Computed values

Calculations on Ge-Ge bond cleavage by F⁻ in the germanium cluster model GeH₂(GeH₃)-GeH₃ in water (1 further explicit water, etchant at 1 mol/L, direct path with no adduct) with ωB97M-V/SMD//B3LYP-D4 (remark: this method missed its lab check; with so few waters the barrier may be far off; ωB97M-V's barriers for Ge and SiGe are far above those from measured etch rates) yield an overall free-energy barrier ΔG‡ (25 °C, largest climb from the reactants or any earlier minimum) of 123.1 kJ mol⁻¹, a log₁₀(k_TST/s⁻¹) per bond (25 °C, [etchant] = 1 M) of -8.8 and a common logarithm of the per-bond second-order rate constant k2 in L mol⁻¹ s⁻¹ (Eyring theory, 25 °C, infinite dilution) of -8.8.
Calculations on N on O's site in monoclinic ZrO2 in P21/c (threefold O site, charge -1) with HSE06 yield a spring constant for stretching between nitrogen and the closest zirconium atom of 11.4 eV/Å² and a N–Zr stretching force constant for the 2nd nearest Zr atom of 9.1 eV/Å².
Calculations on Zn_S defect in a free-standing 2H-MoS₂ monolayer with r2SCAN+rVV10 + SOC (remark: such values missed their lab check) yield a transition level ε(0/+1) measured from the VBM of 0.18 eV, a transition level ε(0/+1) measured down from the CBM of 1.55 eV, an absolute (+1/0) transition level (vacuum level = 0) of -5.94 eV, a transition level ε(-1/0) measured from the VBM of 1.46 eV, a transition level ε(-1/0) measured down from the CBM of 0.27 eV and an absolute (0/-1) transition level (vacuum level = 0) of -4.66 eV.
With r2SCAN+rVV10, we obtain for Co substitutional at the Zr site of freestanding single-layer 1T-ZrS₂ a q at EF = E_VBM + Eg/2 of -1 e.
Calculations on an In atom (bonded to 6 O; 3.97 Å from the defect) at interstitial H (charge +1; as a hydroxyl; nearest metals Zn at 2.5 Å, In at 2.6 Å, In at 2.6 Å, In at 3.0 Å and Zn at 3.2 Å) in amorphous In-Zn oxide (In:Zn = 5:1) with LAK on r2SCAN geometries (remark: such values missed their lab check, which had only other elements; a learned potential made the glass) yield a C_Q(¹¹⁵In) of 141 MHz.
With r2SCAN+rVV10, we obtain for the reaction Cl* + H* → HCl(g) (recombinative desorption) at two neighbouring top atoms (Al-Cl and Al-H) on AlN(0001) with co-adsorbed H on surrounding sites (H on three top atoms in four, 1.00 nm² cell) (remark: not checked against measurements) an E_rxn to fully separated products of 4.25 eV.
With r2SCAN+rVV10, we obtain for a surface Si atom (bonded to 2 Si, and to O and Cl of the adsorbate; 0.6 Å above the adsorbate-free surface's top heavy atom) beside intact adsorbed MoOCl4 on (2×1)-reconstructed Si(100) surface with each dimer atom capped by one H (coverage 0.85 per nm²) (remark: partly dissociated, with a bond stretched by over 18%; at best metastable, as a reacted form is lower; a bond of the surface opens) a bond distance R(Si–Si) of 2.39 Å, a r(Si_surf–O_ads) of 1.67 Å and a r(Si_surf–Cl_ads) of 2.15 Å.
With r²SCAN, we obtain for a Ga atom (bonded to 5 O; 3.79 Å from the defect) at interstitial H (charge +1; as a hydroxyl; nearest metals Ga at 2.3 Å, Ga at 2.3 Å, Ga at 2.5 Å, Ga at 2.5 Å and Ga at 3.1 Å) in Ga₂O₃ with an amorphous structure (remark: such values missed their lab check; a learned potential made the glass) a C_Q(⁷¹Ga) of 8.0 MHz and an electric field gradient asymmetry parameter of 0.63.
Calculations on an O atom (bonded to 1 In and 2 Ga at 1.86 to 2.20 Å) in amorphous oxide of In and Ga in the atomic ratio 1:1 (defect-free, quenched sample 6) with r2SCAN with semicore states (remark: such values missed their lab check; a learned potential made the glass) yield a C_Q (e²qQ/h) of ¹⁷O of 4.49 MHz.
Calculations on the etch step (*Ge)(*GeH)2GeI + I(g) → (*GeH)2GeI2 + *Ge• (I• breaking the Ge-Ge back bond) on Ge(110):H with one H per top Ge (1.36 nm² cell) with r2SCAN+rVV10 yield a zero-point correction to the activation barrier from the adsorbed state of -0.01 eV.
Calculations on the reaction NiCp2* → Ni(Cp)* + (Cp)* on Ni/Si-terminated NiSi(111) precovered with 5.2 Cl per nm² (1.54 nm² cell) with harmonic transition-state theory on RPBE//rev-vdW-DF2 (remark: the layer rearranges into a higher form than its reference, and a lower one may exist; the search may have missed a lower arrangement of the layer; DFT didn't follow the whole path; may be too fast, as any rise to the separated fragments isn't counted; the reactant is unbound in this method, so this means little) yield a base-10 logarithm of the forward reaction rate constant in s⁻¹ at 200 °C of -12.2, a base-10 logarithm of the forward reaction rate constant in s⁻¹ at 300 °C of -7.9 and a base-10 logarithm of the forward reaction rate constant in s⁻¹ at 400 °C of -4.9.
Calculations on an O vacancy with added NH near the interface of amorphous Al2O3 on amorphous InGaZnO4 (6.4 Å into the amorphous InGaZnO4 from interface 1) with HISS (remark: one site in one model; shallow levels aren't counted; the passivant doesn't stay bonded at the defect; the defect moves or rebonds away from this site; includes a wider rearrangement of the stack; a more oxidized form may be more stable; its depth differs with its charge) yield a lowest-formation-energy charge state with the Fermi level at the valence band edge of amorphous InGaZnO₄ of 6 e.
Calculations on a surface Ge atom (bonded to 3 Si, and to C of the adsorbate; 2.0 Å below the adsorbate-free surface's top heavy atom) beside reacted AlMe2(OiPr) (split into C4H10AlClO (with Cl from the slab, with no bond to the surface) and CH3 (on Ge)) on Cl:Si₀.₅Ge₀.₅(100)-(2×1) with both atoms of every dimer singly Cl-terminated (coverage 0.82 per nm²) with r2SCAN+rVV10 (remark: one random arrangement of the alloy; other products may be lower) yield a min. Ge-Si bond distance of 2.40 Å, a Ge-Si bond length (max) of 2.45 Å and a r(Ge_surf–C_ads) of 1.96 Å.
Calculations on a vacuum-separated Hf₀.₅Zr₀.₅O₂ (111) slab containing 6 cation layers and constructed from the monoclinic structure (space group P21/c) (Hf and Zr in alternate planes, bare, doped with 1 Ge for Hf per 49 Å² cell, dopants in the second cation layer) with r2SCAN on r2SCAN+rVV10 geometries (remark: the same calculation in r2SCAN+rVV10 missed its lab check) yield a segregation energy per Ge atom from the film center, negative if favored of -0.413 eV per Ge.
With rev-vdW-DF2, we obtain for the reaction SiF* → F* + Si* on Si-terminated ZrSi2(021) (axes c < a < b) (remark: this method missed its lab check) an activation energy from the adsorbed reactant of 1.08 eV.
Calculations on the reaction HI* → H* + I* on Ru(0001) precovered with 1.9 (MeCp) per nm² (1.59 nm² cell) with RPBE//rev-vdW-DF2 yield an activation energy from the adsorbed reactant of 0.23 eV and a reverse reaction barrier with respect to separately adsorbed products of 2.47 eV.
With PBEsol on r2SCAN geometries, we obtain for an extra Ti atom in amorphous SiOₓ with x = 1.5 (charge 0, mean over cells) (remark: not checked against measurements; the glass is a bond-switching model; charge or spin leaves the guest in some cells; a lower path may be missing) a barrier for 10 Å migration out of its deepest site of 2.39 eV.
With binary-encounter-Bethe (BEB) theory on G0W0 levels//ωB97X-D3(BJ), we obtain for gaseous IrCp(PH3) (name: (cyclopentadienyl)(phosphine)iridium) (remark: not checked against measurements) a maximum of the total ionization cross section σ_ion(E) for electron collisions of 26.5 Å² and an electron ionization (EI) cross-section peak energy of 66 eV.
With r²SCAN, we obtain for a Zn-for-Al substitution complexed with interstitial Cu in alpha-alumina in R3̄c, no. 167 (in its lowest form at each charge) (remark: not checked against measurements) a transition level ε(0/+1) measured from the VBM of 2.52 eV, a pressure derivative of the (+1/0) level position above the valence-band maximum of 6 meV/GPa and a pressure coefficient of EC − ε(+1/0) of 43 meV/GPa.
Calculations on an O vacancy with added 2 H near the interface of Al2O3 on GaN(0001) (2.7 Å into the amorphous Al2O3 from interface 1, the Ga face, (0001), of GaN against Al2O3) with HSE06 (remark: one site in one model; includes a wider rearrangement of the stack; a lower structure may be missing; not checked against measurements) yield an energy change upon passivation, with atoms supplied by or released as H₂ molecules and the Fermi energy at the center of the GaN bandgap (negative when exothermic) of 1.28 eV.
Calculations on the Pd monovacancy on the Si termination of MnP-type PdSi(100) (ideal cut) with RPBE + transition-state theory with r2SCAN vibrations (remark: the same calculation in r2SCAN missed its lab check on pure metals' adatoms; its lowest form is Si vacancy plus Si on Pd's site; another, rearranged cut of this plane is lower; this ideal face wouldn't be stable in equilibrium) yield a log₁₀(D∥ / cm² s⁻¹) of the defect at 300 °C, parallel to [010] of -11.4.
With r2SCAN on HSE06 geometries, we obtain for a Si-for-Hf substitution complexed with a Si-for-Hf substitution in ferroelectric orthorhombic hafnium oxide (charge +1, spin 1/2, about C1 symmetry, nucleus: O with 1 Si at 1.81 Å and 2 Hf at 2.32 to 2.65 Å, with the most spin) (remark: a lower, rearranged state exists; the electron may be partly the host's own; in a test radical the isotropic part was over 25% off the all-electron value) an isotropic hyperfine parameter a for ¹⁷O of -88.9 MHz and a uniaxial hyperfine constant b of the oxygen-17 nucleus (A∥ = a + 2b) of -106 MHz.
With r2SCAN + T-matrix, we obtain for F on P's site in zinc-blende BP in F-43m (charge +1, 1 unpaired electron, F relaxed off the site) (remark: not checked against measurements; leaves out scattering by the defect's spin or reorientation) a lowest-lying phonon scattering resonance frequency, phase-shift derived, sharp or broad of 4.3 THz.
With r²SCAN, we obtain for an Co atom dissolved interstitially in amorphous Na₂Si₂O₅ (mean over cells' lowest sites) (remark: not checked against measurements; a learned potential made the glass; inside a band) a transition level ε(+2/+3) measured from the VBM of -0.58 eV.
Calculations on polar orthorhombic (Pca21) HfO2 with Ca on 6.25% of the cation sites and compensating vacancies on 3.12% of the O sites ((111) film at +2% biaxial strain, one quasi-random Hf30Ca2O62 cell, lowest unconstrained path found for polarization reversal in 32 formula units) with PBEsol (remark: not checked against measurements; the path passes a structure below both polar states) yield a polarisation switching barrier of 19.7 meV per formula unit.
With r2SCAN+rVV10, we obtain for the reaction Sn-O-H* + InMe3 → Sn-O-InMe2* + CH4 (next cycle's ligand exchange; following O-H* + SnCl4 → O-SnCl3* + HCl and then O-SnCl3* + H2O → O-SnCl2(OH)* + HCl and then O-SnCl2(OH)* + H2O → O-SnCl(OH)2* + HCl and then O-SnCl(OH)2* + H2O → O-Sn(OH)3* + HCl; the grafted Sn is bonded to one O and one OH of the surface) on α-cristobalite SiO₂(101) with a single-silanol density of 4.9 nm⁻² (1.63 nm² cell) (remark: other bonds change too; the starting surface has a lower form) a μz(TS) − μz(initial surface) per cell with z pointing out of the surface of 0.05 e Å, an E_HOMO − E_vac of the slab after the reaction step with any gaseous product removed of -6.70 eV, a post-reaction slab LUMO (vs. vacuum, any volatile product removed) of -3.00 eV and a change in outward dipole moment per cell from the pre-reaction to the post-reaction surface (any gaseous product removed) of 0.13 e Å.
Calculations on Al(CH₃O)I₂* → AlI₂* + CH₃O* on aluminum-terminated D0₂₃-phase ZrAl₃(110) with harmonic transition-state theory on RPBE//rev-vdW-DF2 yield a base-10 logarithm of the forward reaction rate constant in s⁻¹ at 200 °C of 6.0, a base-10 logarithm of the forward reaction rate constant in s⁻¹ at 300 °C of 7.2, a base-10 logarithm of the forward reaction rate constant in s⁻¹ at 400 °C of 8.1, a lg(k_rev/s⁻¹) at 300 °C, site-normalised, unit coverages of 8.3 and a base-10 logarithm of the reactive sticking coefficient at 300 °C of 0.0.
Calculations on a vanadium-for-Si substitution in 3C-silicon carbide in F4̄3m, no. 216 (3C polytype, charge -1, spin 1, about Td symmetry, nucleus: C with 4 Si at 1.88 to 1.90 Å, 3.61 Å from the atom with the most spin, mean of 12 alike) with r2SCAN on HSE06 geometries (remark: in a test radical the isotropic part was over 25% off the all-electron value) yield a ¹³C isotropic hyperfine parameter a_iso of 0.04 MHz and an axial component b of the carbon-13 hyperfine tensor (A∥ = a + 2b) of 0.40 MHz.
Calculations on hcp Ti (303̄1)[12̄10] symmetric tilt grain boundary with r²SCAN (remark: not checked against measurements; r2SCAN puts another bulk phase lower; may depend on the cell's size) yield a separation energy of 3.60 J m-2.
Calculations on the reaction HfBr₄* + SiH₃* → HfBr₃* + SiH₃Br* on Si-terminated HfSi(210) (axes b < c < a) with optB88-vdW//rev-vdW-DF2 (remark: the same calculation in rev-vdW-DF2 missed its lab check; close to its periodic image, so may depend on the cell's size; a lower minimum lies just before the saddle) yield an E_act vs. separately adsorbed reactants of 1.35 eV.
Calculations on H⁺ release in aqueous medium ([Sb(C₆H₆O₇)(OH)] + H₂O ⇄ [Sb(C₆H₄O₇)(H₂O)₂]⁻ + H⁺) (ligand, in any protonation state: citrate) with PBE0-D3(BJ)/SMD//B3LYP-D4 with no outer waters and a literature proton hydration energy (remark: the same calculation in ωB97M-V/SMD missed its lab check; the method's mean absolute error on like measurements is 4.1 log units) yield a −log Ka at 25 °C of 7.2.
Calculations on a Be-for-B substitution complexed with a N vacancy in h-boron nitride in P6₃/mmc, no. 194 (at the measured lattice, charge -2, atom: B with 2 N at 1.51 to 1.58 Å, 1 B at 1.92 Å and 1 Be at 2.10 Å, 1.2 Å from the defect) with PBEsol ΔSCF on r2SCAN geometries (remark: such values missed their lab check, which had only other elements) yield a change in boron 1s binding energy from its perfect-crystal value of -3.11 eV.